Task: estimate the r2SCAN+rVV10 result for monoclinic Bi6LiNaPbSn in P21/m, no. 11.
Answer: heat of formation -0.10 eV per atom

Q: What does r2SCAN+rVV10 give for tetragonal As2Mg in I4122, no. 98?
A: The K0 is 44 GPa.

Q: What does r2SCAN+rVV10 give for Ag3Al5Se9 in Pna21?
A: The elastic shear modulus is 17 GPa and the Young's modulus (Y) is 45 GPa.

Task: estimate the r²SCAN result for cubic B3Be3Li4(411) in Im-3m, no. 229 (remark: perhaps lowered by a distortion).
Answer: surface energy 0.62 J/m²